Simulation summary

compound, space group, case, method, remark, result
CBr2OS, P21/c, cell parameters taken from CCl2OS, SevenNet-l3i5+D3(BJ) (machine-learned potential), doubtful: it relaxed to a cell whose proportions differ from the given one's by over 8%, polycrystalline shear modulus in the Voigt-Reuss-Hill approximation 5.64 GPa; polycrystalline Young's modulus (Hill) 14.55 GPa; Poisson's ratio (Voigt–Reuss–Hill average) 0.289
KTl3I4, Cmmm, -, SevenNet-0 (machine-learned potential), -, polycrystalline shear modulus in the Voigt-Reuss-Hill approximation 3.11 GPa; polycrystalline Young's modulus (Hill) 8.63 GPa; Poisson's ratio (Voigt–Reuss–Hill average) 0.389; longitudinal wave speed cL in a polycrystal 1.802 km/s; vt (polycrystal) 0.768 km/s; Debye temperature derived from elastic moduli 72.29 K